DFT results

Ba substituting for Sr in MgCu2-type SrAl2 [Fd-3m] (25% Ba) was studied in GGA-PBEsol, where its electronic DOS in a window of about ±0.4 eV centered on the Fermi energy equals 0.519 states/eV per atom. Within PBE+D3(BJ), a neutral N vacancy (site 2 of 2) in Si4N4SeO [Cm] (30-atom cell, from the pure elements) (remark: doubtful: it includes the strain energy of another functional's geometry) is found to have an energy of formation of 4.9 eV. Within GFN1-xTB (tight binding), Ge2Si [C2/m, monoclinic] (under +0.5% of biaxial strain in the (001) plane ({311} on the underlying cubic axes)) is found to have a calculated HOMO-LUMO gap of 0.061 eV. Within MACE-MPA-0+D3(BJ) (machine-learned potential), ordered Sn0.5Ge0.5O2 [I41md, tetragonal] is found to have a cell volume per atom of 11 Å^3/atom. Within GGA-PBEsol, a (001)-oriented rock-salt lead sulfide surface (5.9 Å film) is found to have an average distance from each atom to its closest neighbor of 2.656 angstrom, a vertical distance between the film's topmost and bottommost nuclei of 2.810 angstrom and a shortest interatomic contact of 2.656 angstrom. PbAs2O6 [P-31m, trigonal] was studied in GGA-PBEsol, where its static εr equals 18. A nitrogen-for-oxygen substitution (N(O)) in Ba2LaTaO6 [R-3, rhombohedral] (16.7% N) was studied in GGA-PBE, where its net μ_spin per cell equals 1 μB and its largest single-site spin moment (m_max) equals 0.598 μB. Within GGA-PBEsol, a neutral Zn vacancy in TiZnTe4 [P2/m] (24-atom cell, from the pure elements) is found to have an energy of formation of 0.8 eV. Within r²SCAN, a neutral vacancy on the sodium sublattice (V(Na)) (next to 4 Bi and 4 Na) in cubic sodium bismuthide (32-atom cell) (remark: doubtful) is found to have a net μ_spin per cell of 0.249 μB and a largest single-site spin moment (m_max) of 0.027 μB. A neutral indium antisite on the zinc site (In(Zn)) in ZnInAlS4 [R3m, rhombohedral] (28-atom cell) was studied in GGA-PBE, where its calculated width of the largest electronic gap close to EF equals 1.350 eV and its calculated HOMO-LUMO gap equals 0.000 eV. Within GGA-PBEsol, tantalum disilicide [P3212, trigonal] is found to have an electronic DOS in a window of about ±0.4 eV centered on the Fermi energy of 0.310 states/eV per atom. Within GGA-PBEsol, a (010)-oriented PdNiGe2 surface [P21/m, monoclinic] (3.5 Å film) is found to have a calculated electronic band gap of 0.0 eV. Within optB88-vdW, a neutral B interstitial in YB6 [Pm-3m] (28-atom cell, Y-rich) (remark: doubtful: it includes the strain energy of another functional's geometry) is found to have an energy of formation of 3.9 eV. The (11-20) surface of ZnGeN2 [R3m] (8.1 Å film) was studied in BLYP (remark: doubtful: it includes the strain energy of another functional's geometry), where its surface energy σ equals 1.0 J/m². Within DFT-LDA, Heusler MnNi2Ge [Fm-3m] is found to have a net magnetic moment μ of 1.0 μB/atom. Within rev-vdW-DF2, a sheet of SnO [Pmn21] (4 layers) is found to have a valence band maximum below the vacuum level of 5.1 eV. As measured, SnO (P4/nmm) has an ionisation energy of 4.65 eV (film, p-type, measured in air, photoelectron spectroscopy in air). A nitrogen-for-oxygen substitution (N(O)) (site 3 of 3) in α-cadmium sulfate [Pmn21, orthorhombic] (1 in 16) was studied in HSE, where its calculated HOMO-LUMO gap equals 2.612 eV, its net μ_spin per cell equals 1 μB and its largest single-site spin moment (m_max) equals 0.504 μB. Within PET-OMAD-S (machine-learned potential), a (110)-oriented titanium monosilicide surface [Fm-3m, cubic] (8.9 Å film) is found to have a surface energy σ of 2.1 J/m². a (100)-oriented ordered In0.8Ga0.2P surface [Imm2, orthorhombic] (8.2 Å film) was studied in GGA-PBEsol, where its valence band maximum below the vacuum level equals 5.3 eV. Within GGA-PBEsol, Ti2HfCN2 [Immm, orthorhombic] is found to have an E_form of -1.6 eV per atom. Within r²SCAN, a neutral vacancy on the germanium sublattice (V(Ge)) in ordered Si0.875Ge0.125 [Cm, monoclinic] (32-atom cell) is found to have a mean outward NN displacement Δr around the defect of 0.393 angstrom and a largest displacement of a host atom of 0.657 angstrom. A neutral Sc vacancy (next to 4 Al, 3 Cu and 1 Ir) in Sc4IrCuAl2 [R-3m] (under +0.5% of biaxial strain in the (0001) plane ({111} on the underlying cubic axes), 32-atom cell) was studied in GGA-PBE, where its electronic DOS in a window of about ±0.4 eV centered on the Fermi energy equals 0.657 states/eV per atom. Within GGA-PBEsol, In2Al2N3P [Cm, monoclinic] is found to have an E_form of -0.5 eV per atom. Within GGA-PBE, Ca4HfZr3S12 [Pm] (remark: doubtful: it includes the strain energy of another functional's geometry) is found to have an E_form of -1.8 eV per atom.